HSE06 run on orthorhombic InZnAgSe3 (C222_1) finished: theoretical bandgap energy = 1.2 eV